Computed values

When the reaction InCp → C5H4In* + H* (by C-H scission, with the H going to the surface's N; InCp = (cyclopentadienyl)indium) on TiN(100) (clean surface) (supercell area of 1.16 nm²) is calculated with r2SCAN+rVV10 (remark: its electronic state is in doubt), the d_TS(H–N) of the bond formed in the reaction is 1.24 angstrom, the C–H separation at the saddle point for the bond that breaks is 1.51 angstrom and the lower bound on the imaginary frequency of the transition state is 1134 1/cm.
When the reaction CH3CHCH* → CH3CCH* + H* on Si-terminated PtSi(011) (axes b < a < c) is calculated with rev-vdW-DF2 (remark: not checked against measurements), the ΔE_rxn (species adsorbed separately) is -0.05 eV.
When cyclo[CCHCHCHCHCH] adsorbed on Mo(321) precovered with 7.2 C per nm² (A = 1.11 nm²) is calculated with rev-vdW-DF2 (remark: the surface itself rearranges; the layer rearranges into a higher form than its reference, and a lower one may exist), the d_min(C–Mo), adsorbate C to surface Mo is 2.13 angstrom, the d_min(H–Mo), adsorbate H to surface Mo is 2.07 angstrom and the longest C-C bond length in the adsorbate is 1.49 angstrom.
When a phosphorus-on-aluminum substitution (PAl) in corundum (Al₂O₃) (charge -3, spin 1/2, about C1 symmetry, nucleus: Al with 3 O at 1.79 Å, 2.31 Å from the atom with the most spin) is calculated with HSE (remark: this charge is never the stable one; the isotropic part lacks core polarization), the ²⁷Al isotropic hyperfine coupling constant is -24.9 MHz and the b(²⁷Al) = (A_∥ − A_iso)/2 is -0.41 MHz.
We ran HSE06 ΔSCF on r2SCAN+rVV10 geometries on a C atom (in C2H6N; bonded to 3 H and N; one of 2 alike) of the adsorbed product of the step SiMe3(NMe2) → SiMe3* + NMe2* on clean wurtzite ZnO(101̄0) (adsorbed at an areal density of 0.75/nm²) (remark: its lab check passed, but had no case like this; the product may have lower forms) and found that its carbon 1s ionisation energy referred to the adsorbate-free surface's vacuum level after calibration against a single measured line is 290.05 eV.
When the gas-phase dissociative electron attachment e⁻ + cyclohexanone → C6H9O⁻ (SMILES O=C1[CH]CCCC1) + H is calculated with r2SCAN-D4//ωB97X-D3(BJ) (remark: not checked against measurements), the 0 K thermochemical threshold energy is 2.22 eV.
When the reaction Ti(CH3)Cl3* + Si* → Ti(CH3)Cl2* + SiCl* on Si-terminated C54-TiSi2(111) is calculated with optB88-vdW//rev-vdW-DF2 (remark: the same calculation in rev-vdW-DF2 missed its lab check; the surface itself rearranges; the barrier may be too low, as DFT didn't follow the whole path), the reaction barrier referenced to the separately adsorbed reactants is 0.58 eV.
We ran r2SCAN on r2SCAN+rVV10 geometries on an F atom (in CHF2; bonded to C; one of 2 alike) of reacted CF2 (turned into CHF2 (with H from the slab, on Ru)) on Ru(0001) with one fcc-bound H atom per top-layer Ru atom (adsorbed at an areal density of 0.99/nm²) (remark: other products may be lower) and found that its ground-state q_Bader(F) is -0.67 e, its final-state Bader charge of F, including the core-hole charge is 0.03 e, its Bader electrons gained by the adsorbate upon core-hole creation (overestimates the charge transfer) is 0.49 and its initial-state F 1s CLS range over like atoms (max − min) is 0.24 eV.